Simulation summary

| Formula | Symmetry | Method | Result |
|---|---|---|---|
| CaPtGe₂ | No. 71 | r2SCAN | lowest mode Grüneisen parameter among Γ-point phonons above 50 cm⁻¹ -0.04; mode Grüneisen parameter of the highest-frequency zone-center phonon 2.28; dω/dP of the highest-frequency Γ-point mode 6.17 cm⁻¹ per GPa; frequency of the highest optical mode at q = 0 neglecting LO–TO splitting 266 cm-1; pressure-induced shift rate of the highest-frequency Raman peak 6.17 cm⁻¹ per GPa; hydrostatic bulk modulus 98 GPa |
| DyCo₂Ge₂ | No. 139 | r2SCAN | lowest mode Grüneisen parameter among Γ-point phonons above 50 cm⁻¹ 1.39; mode Grüneisen parameter of the highest-frequency zone-center phonon 1.67; dω/dP of the highest-frequency Γ-point mode 4.01 cm⁻¹ per GPa; frequency of the highest optical mode at q = 0 neglecting LO–TO splitting 298 cm-1; pressure-induced shift rate of the highest-frequency Raman peak 4.01 cm⁻¹ per GPa; hydrostatic bulk modulus 124 GPa |
| Tc₂Si | No. 139 | r2SCAN | lowest mode Grüneisen parameter among Γ-point phonons above 50 cm⁻¹ 1.89; mode Grüneisen parameter of the highest-frequency zone-center phonon 2.22; dω/dP of the highest-frequency Γ-point mode 2.56 cm⁻¹ per GPa; frequency of the highest optical mode at q = 0 neglecting LO–TO splitting 340 cm-1; pressure-induced shift rate of the highest-frequency Raman peak 1.91 cm⁻¹ per GPa; hydrostatic bulk modulus 296 GPa |
| ZrMoGe | No. 62 | r2SCAN | lowest mode Grüneisen parameter among Γ-point phonons above 50 cm⁻¹ 1.11; mode Grüneisen parameter of the highest-frequency zone-center phonon 1.74; dω/dP of the highest-frequency Γ-point mode 2.90 cm⁻¹ per GPa; frequency of the highest optical mode at q = 0 neglecting LO–TO splitting 297 cm-1; pressure-induced shift rate of the highest-frequency Raman peak 2.90 cm⁻¹ per GPa; hydrostatic bulk modulus 178 GPa |
| ZrCo₂Si₂ | No. 139 | r2SCAN | lowest mode Grüneisen parameter among Γ-point phonons above 50 cm⁻¹ 1.17; mode Grüneisen parameter of the highest-frequency zone-center phonon 1.84; dω/dP of the highest-frequency Γ-point mode 4.73 cm⁻¹ per GPa; frequency of the highest optical mode at q = 0 neglecting LO–TO splitting 513 cm-1; pressure-induced shift rate of the highest-frequency Raman peak 4.73 cm⁻¹ per GPa; hydrostatic bulk modulus 199 GPa |
| ScNiGe | No. 62 | r2SCAN | lowest mode Grüneisen parameter among Γ-point phonons above 50 cm⁻¹ 0.62; mode Grüneisen parameter of the highest-frequency zone-center phonon 1.80; dω/dP of the highest-frequency Γ-point mode 3.96 cm⁻¹ per GPa; frequency of the highest optical mode at q = 0 neglecting LO–TO splitting 289 cm-1; pressure-induced shift rate of the highest-frequency Raman peak 3.96 cm⁻¹ per GPa; hydrostatic bulk modulus 132 GPa |
| Cu₂BeGeTe₄ | No. 82 | r2SCAN | lowest mode Grüneisen parameter among Γ-point phonons above 50 cm⁻¹ -0.78; mode Grüneisen parameter of the highest-frequency zone-center phonon 1.76; dω/dP of the highest-frequency Γ-point mode 13.41 cm⁻¹ per GPa; frequency of the highest optical mode at q = 0 neglecting LO–TO splitting 433 cm-1; pressure-induced shift rate of the highest-frequency Raman peak 13.41 cm⁻¹ per GPa; hydrostatic bulk modulus 57 GPa |
| BaIn₂Sb₄ | No. 62 | r2SCAN+rVV10 | lowest mode Grüneisen parameter among Γ-point phonons above 50 cm⁻¹ 0.64; mode Grüneisen parameter of the highest-frequency zone-center phonon 0.80; pressure-induced shift rate of the highest-frequency Raman peak 3.93 cm⁻¹ per GPa; dω/dP of the highest-frequency Γ-point mode 3.93 cm⁻¹ per GPa; frequency of the highest optical mode at q = 0 neglecting LO–TO splitting 183 cm-1; hydrostatic bulk modulus 37 GPa |
| BaLaCuTe₃ | No. 63 | r2SCAN | lowest mode Grüneisen parameter among Γ-point phonons above 50 cm⁻¹ 0.67; mode Grüneisen parameter of the highest-frequency zone-center phonon 0.95; dω/dP of the highest-frequency Γ-point mode 4.09 cm⁻¹ per GPa; frequency of the highest optical mode at q = 0 neglecting LO–TO splitting 151 cm-1; frequency–pressure slope of the highest-lying Raman line 4.16 cm⁻¹ per GPa; hydrostatic bulk modulus 35 GPa |
| AlGe₂Sb | No. 122 | r2SCAN+rVV10 | lowest mode Grüneisen parameter among Γ-point phonons above 50 cm⁻¹ -2.00; mode Grüneisen parameter of the highest-frequency zone-center phonon 1.23; pressure-induced shift rate of the highest-frequency Raman peak 7.53 cm⁻¹ per GPa; dω/dP of the highest-frequency Γ-point mode 7.53 cm⁻¹ per GPa; frequency of the highest optical mode at q = 0 neglecting LO–TO splitting 373 cm-1; hydrostatic bulk modulus 61 GPa |
| NdTm3S6 | P21/m | r2SCAN | lowest mode Grüneisen parameter among Γ-point phonons above 50 cm⁻¹ 0.07; mode Grüneisen parameter of the highest-frequency zone-center phonon 1.24; dω/dP of the highest-frequency Γ-point mode 5.39 cm⁻¹ per GPa; frequency of the highest optical mode at q = 0 neglecting LO–TO splitting 350 cm-1; frequency–pressure slope of the highest-lying Raman line 5.39 cm⁻¹ per GPa; hydrostatic bulk modulus 80 GPa |
| RhGa₂Si₂ | No. 12 | r2SCAN | lowest mode Grüneisen parameter among Γ-point phonons above 50 cm⁻¹ 1.02; mode Grüneisen parameter of the highest-frequency zone-center phonon 1.96; dω/dP of the highest-frequency Γ-point mode 6.02 cm⁻¹ per GPa; frequency of the highest optical mode at q = 0 neglecting LO–TO splitting 377 cm-1; pressure-induced shift rate of the highest-frequency Raman peak 6.02 cm⁻¹ per GPa; hydrostatic bulk modulus 123 GPa |
| InSbTe2 | R-3m | r2SCAN+rVV10 | lowest mode Grüneisen parameter among Γ-point phonons above 50 cm⁻¹ -0.01; mode Grüneisen parameter of the highest-frequency zone-center phonon 0.72; pressure-induced shift rate of the highest-frequency Raman peak 3.58 cm⁻¹ per GPa; dω/dP of the highest-frequency Γ-point mode 2.24 cm⁻¹ per GPa; frequency of the highest optical mode at q = 0 neglecting LO–TO splitting 124 cm-1; hydrostatic bulk modulus 40 GPa |
| Tm₃B₅O₁₂ | No. 53 | r2SCAN | lowest mode Grüneisen parameter among Γ-point phonons above 50 cm⁻¹ 0.43; mode Grüneisen parameter of the highest-frequency zone-center phonon 0.73; dω/dP of the highest-frequency Γ-point mode 4.05 cm⁻¹ per GPa; frequency of the highest optical mode at q = 0 neglecting LO–TO splitting 1175 cm-1; frequency–pressure slope of the highest-lying Raman line 3.83 cm⁻¹ per GPa; hydrostatic bulk modulus 211 GPa |
| Ba2AlGe2 | Ibam | r2SCAN | lowest mode Grüneisen parameter among Γ-point phonons above 50 cm⁻¹ 0.41; mode Grüneisen parameter of the highest-frequency zone-center phonon 0.83; dω/dP of the highest-frequency Γ-point mode 6.90 cm⁻¹ per GPa; frequency of the highest optical mode at q = 0 neglecting LO–TO splitting 284 cm-1; pressure-induced shift rate of the highest-frequency Raman peak 9.14 cm⁻¹ per GPa; hydrostatic bulk modulus 34 GPa |
| ZrNi2Si2 | I4/mmm | r2SCAN | lowest mode Grüneisen parameter among Γ-point phonons above 50 cm⁻¹ 1.52; mode Grüneisen parameter of the highest-frequency zone-center phonon 1.89; dω/dP of the highest-frequency Γ-point mode 5.09 cm⁻¹ per GPa; frequency of the highest optical mode at q = 0 neglecting LO–TO splitting 493 cm-1; pressure-induced shift rate of the highest-frequency Raman peak 5.09 cm⁻¹ per GPa; hydrostatic bulk modulus 183 GPa |